Computed values

NbHfCN(11-20) surface (P3m1) (d_slab = 4.7 Å) was studied in r²SCAN, where its mean distance to the nearest neighbour equals 2.067 Å, its distance between the film's outermost nuclei equals 3.089 Å and its shortest distance between two atoms equals 1.987 Å.

Within r²SCAN, Zn4IrY5(110) surface (P4/mmm) (d_slab = 7.4 Å) is found to have a mean distance to the nearest neighbour of 2.975 Å, a distance between the film's outermost nuclei of 5.033 Å and a shortest distance between two atoms of 2.777 Å.

Within r²SCAN, GaO(001) surface (P4_12_12) (d_slab = 6.7 Å) is found to have a mean distance to the nearest neighbour of 1.857 Å, a distance between the film's outermost nuclei of 6.249 Å and a shortest distance between two atoms of 1.802 Å.

Within r²SCAN, Cu4Au3Rh(100) surface (C2/m) (d_slab = 4.0 Å) is found to have a mean distance to the nearest neighbour of 2.558 Å, a distance between the film's outermost nuclei of 2.707 Å and a shortest distance between two atoms of 2.491 Å.